DFT results

* Ca4GeN4 [P-1]: r²SCAN hole effective mass along a direction 26° from [10−1] 1.5 m_0, hole effective mass along a direction 17° from [111] 3.3 m_0, hole effective mass along a direction 21° from [1−11] 8.9 m_0
* ZrAuSn2 [#129]: r²SCAN Zr-4d N(EF) per eV per Zr atom 0.98, Au-5d N(EF) per eV per Au atom 0.11, Sn-5s N(EF) per eV per Sn atom 0.034, Sn-5p N(EF) per eV per Sn atom 0.27
* Mn3Ni2Pt3 [#71]: r²SCAN net magnetization 0.0 μ_B/atom
* Y2ScRhGa3Sn2 [Amm2]: r²SCAN bulk modulus B0 80 GPa
* RuIrPdPt [#99]: r²SCAN unsigned quadrupole coupling constant (QCC) of Pd 41.7 MHz, highest zero-field quadrupole resonance frequency of the Pd nuclei 12.5 MHz
* MgNi2Ge2 [I4/mmm]: r²SCAN formation enthalpy -0.2 eV atom⁻¹
* Ca6Si2O [#225]: r²SCAN formation enthalpy -1.0 eV atom⁻¹
* SrB2O4 [#60]: r²SCAN formation enthalpy -2.9 eV atom⁻¹